Formula, Symmetry, Method, Result
BaBS3, P1, r2SCAN+rVV10, 11 component of the elastic stiffness tensor in Voigt notation 48.5 GPa; 12 component of the elastic stiffness tensor in Voigt notation 19.8 GPa; 13 component of the elastic stiffness tensor in Voigt notation 21.1 GPa; 22 component of the elastic stiffness tensor in Voigt notation 58.9 GPa; 23 component of the elastic stiffness tensor in Voigt notation 18.1 GPa; 33 component of the elastic stiffness tensor in Voigt notation 60.7 GPa
NbTeSe2, No. 10, r2SCAN+rVV10, first-neighbor distance r(Nb–Se) 2.59 Å; shortest Te–Te bond length 2.72 Å
Sr3Zn2Al7, No. 166, DFT-r2SCAN, free-carrier plasma energy without interband screening 4.50 eV; lowest of the three principal unscreened plasma energies 3.74 eV; energy of the lowest plasmon mode 12.73 eV; Q_LSP (−ε′/ε″) at 633 nm 0.33; αs (opaque sample) 33 %; visible light transmittance of a 10 nm film 18 %
Rb4PtP2, No. 166, r2SCAN+rVV10, me* in the ab plane 1.6 m_e; electron mass parallel to the c-axis 2.0 m_e